r2SCAN gives V3CP in Cmcm (temperature: 300) (remark: without scattering by electrons; metallic, and in good metals electrons carry most of the heat; the lattice part leaves out scattering by electrons, so may be too high) a r2SCAN Boltzmann-transport lattice thermal conductivity κ_l along the best-conducting direction at room temperature of 17.76 W m-1 K-1, an isotope-pure κ_ph at room temperature, averaged over directions (BTE, r2SCAN) of 14.59 W m-1 K-1, a κ_ph,a (300 K, r2SCAN BTE) of 17.47 W m-1 K-1, a BTE-calculated b-direction phonon thermal conductivity κ_ph at room temperature in r2SCAN of 8.44 W m-1 K-1 and a phonon thermal conductivity along the c axis at room temperature from r2SCAN Boltzmann transport calculations of 17.76 W m-1 K-1.
r2SCAN predicts that half-Heusler hafnium nickel tin (temperature: 300) has a r2SCAN Boltzmann-transport lattice thermal conductivity κ_l along the best-conducting direction at room temperature of 19.07 W m-1 K-1, an isotope-pure κ_ph at room temperature, averaged over directions (BTE, r2SCAN) of 19.98 W m-1 K-1, a four-phonon contribution to the total scattering rate of heat-carrying phonons at room temperature (BTE, r2SCAN) of 3.4 %, a phonon mean free path at which the normalized cumulative κ_L reaches 0.5 (BTE with r2SCAN, T = 300 K) of 74.9 nm, a κ_ph,a (300 K, r2SCAN BTE) of 19.07 W m-1 K-1 and a BTE-calculated b-direction phonon thermal conductivity κ_ph at room temperature in r2SCAN of 19.07 W m-1 K-1. In the lab, it shows a thermal conductivity of 6.7 W/(m K) (half-Heusler, 298 K).
r2SCAN predicts that NiOsO4 in Cmmm (temperature: 300) (remark: without scattering by electrons or spins) has a r2SCAN Boltzmann-transport lattice thermal conductivity κ_l along the best-conducting direction at room temperature of 37.21 W m-1 K-1, an isotope-pure κ_ph at room temperature, averaged over directions (BTE, r2SCAN) of 25.12 W m-1 K-1, a κ_ph,a (300 K, r2SCAN BTE) of 20.61 W m-1 K-1, a BTE-calculated b-direction phonon thermal conductivity κ_ph at room temperature in r2SCAN of 16.27 W m-1 K-1 and a phonon thermal conductivity along the c axis at room temperature from r2SCAN Boltzmann transport calculations of 37.21 W m-1 K-1.
r2SCAN gives wurtzite aluminum nitride (temperature: 300) a r2SCAN Boltzmann-transport lattice thermal conductivity κ_l along the best-conducting direction at room temperature of 341.64 W m-1 K-1, an isotope-pure κ_ph at room temperature, averaged over directions (BTE, r2SCAN) of 330.93 W m-1 K-1, a four-phonon contribution to the total scattering rate of heat-carrying phonons at room temperature (BTE, r2SCAN) of 2.1 %, a phonon mean free path at which the normalized cumulative κ_L reaches 0.5 (BTE with r2SCAN, T = 300 K) of 261.9 nm, a κ_ph,a (300 K, r2SCAN BTE) of 341.64 W m-1 K-1 and a BTE-calculated b-direction phonon thermal conductivity κ_ph at room temperature in r2SCAN of 341.64 W m-1 K-1. In experiments on it, the thermal conductivity is 170 W/(m K) (packaging material).
r2SCAN gives Hf6NiAl2 in P-62m (temperature: 300) (remark: without scattering by electrons; metallic, and in good metals electrons carry most of the heat; the lattice part leaves out scattering by electrons, so may be too high) a r2SCAN Boltzmann-transport lattice thermal conductivity κ_l along the best-conducting direction at room temperature of 3.25 W m-1 K-1, an isotope-pure κ_ph at room temperature, averaged over directions (BTE, r2SCAN) of 3.25 W m-1 K-1, a κ_ph,a (300 K, r2SCAN BTE) of 3.23 W m-1 K-1, a BTE-calculated b-direction phonon thermal conductivity κ_ph at room temperature in r2SCAN of 3.23 W m-1 K-1 and a phonon thermal conductivity along the c axis at room temperature from r2SCAN Boltzmann transport calculations of 3.25 W m-1 K-1.